First-principles data

Within r²SCAN, SrCuZn2 (R-3m) is found to have a magnitude of the Cu quadrupole coupling constant of 18.3 MHz, a highest Cu NQR frequency of 9.14 MHz, a Zn-site Vzz of 8.23 ×10²¹ V/m², a Zn-site field-gradient asymmetry parameter of 0.00, a magnitude of the Zn quadrupole coupling constant of 24.3 MHz and a highest Zn NQR frequency of 7.28 MHz.

K2NaInBr4 (P2/m, no. 10) was studied in r2SCAN+rVV10, where its magnitude of the In quadrupole coupling constant equals 20.0 MHz and its highest In NQR frequency equals 3.29 MHz.

Within r²SCAN, Pb3Zr2TiO9 (Cm, no. 8) is found to have a magnitude of the Ti quadrupole coupling constant of 15.7 MHz and a highest Ti NQR frequency of 3.36 MHz.

BaCuSnAs2 (C2/m, no. 12) was studied in r2SCAN+rVV10, where its magnitude of the Cu quadrupole coupling constant equals 14.3 MHz, its highest Cu NQR frequency equals 7.47 MHz, its Sn-site Vzz equals -14.1 ×10²¹ V/m² and its Sn-site field-gradient asymmetry parameter equals 0.80.

Within r2SCAN+U, α-Sr2CrO4 (I4/mmm) is found to have a magnitude of the Cr quadrupole coupling constant of 30.7 MHz and a highest Cr NQR frequency of 15.8 MHz.

Within r²SCAN, KNaNdTaO5 (P4/nmm, no. 129) is found to have a magnitude of the Na quadrupole coupling constant of 1.71 MHz, a highest Na NQR frequency of 0.856 MHz, a Ta-site Vzz of 24.0 ×10²¹ V/m², a Ta-site field-gradient asymmetry parameter of 0.00, a magnitude of the Ta quadrupole coupling constant of 1838 MHz and a highest Ta NQR frequency of 394 MHz.

Within r2SCAN+rVV10, C11H11BrO2S (Cc, no. 9) is found to have a magnitude of the Br quadrupole coupling constant of 550 MHz and a highest Br NQR frequency of 275 MHz.

Within r²SCAN, SrMgAl2Sn (Imm2, no. 44) is found to have a magnitude of the Mg quadrupole coupling constant of 4.09 MHz, a highest Mg NQR frequency of 1.15 MHz, a Sn-site Vzz of -13.8 ×10²¹ V/m² and a Sn-site field-gradient asymmetry parameter of 0.20.

NaCu2MnCl6 (C2/c, no. 15) was studied in r2SCAN+U, where its magnitude of the Cu quadrupole coupling constant equals 25.5 MHz, its highest Cu NQR frequency equals 14.7 MHz, its Mn-site Vzz equals -3.10 ×10²¹ V/m², its Mn-site field-gradient asymmetry parameter equals 0.23, its magnitude of the Mn quadrupole coupling constant equals 24.7 MHz and its highest Mn NQR frequency equals 7.34 MHz.

Within r²SCAN, CaLaAu4Zn2 (P4/mmm, no. 123) is found to have a magnitude of the La quadrupole coupling constant of 2.44 MHz and a highest La NQR frequency of 0.522 MHz.

TiFe6Ge (P4/mmm, no. 123) was studied in r²SCAN, where its magnitude of the Ge quadrupole coupling constant equals 6.06 MHz and its highest Ge NQR frequency equals 1.01 MHz.

Within r2SCAN+rVV10, CuScSb2S5 (Cmc21) is found to have a magnitude of the Sc quadrupole coupling constant of 4.05 MHz and a highest Sc NQR frequency of 0.845 MHz.

Within r²SCAN, Sc2TiSnC (P4/mmm, no. 123) is found to have a magnitude of the Ti quadrupole coupling constant of 77.6 MHz, a highest Ti NQR frequency of 16.6 MHz, a Sn-site Vzz of -4.16 ×10²¹ V/m², a Sn-site field-gradient asymmetry parameter of 0.00, a C-site Vzz of -0.88 ×10²¹ V/m² and a C-site field-gradient asymmetry parameter of 0.00.

ZnNbF6 (P312, no. 149) was studied in r²SCAN, where its magnitude of the Nb quadrupole coupling constant equals 94.2 MHz, its highest Nb NQR frequency equals 15.7 MHz, its F-site Vzz equals 8.73 ×10²¹ V/m² and its F-site field-gradient asymmetry parameter equals 0.33.

Mg8InAl2 (Imm2, no. 44) was studied in r²SCAN, where its magnitude of the Al quadrupole coupling constant equals 2.83 MHz and its highest Al NQR frequency equals 0.819 MHz.

Ca2Zn4GaAl3 (P-4m2, no. 115) was studied in r²SCAN, where its magnitude of the Ga quadrupole coupling constant equals 10.8 MHz and its highest Ga NQR frequency equals 5.42 MHz.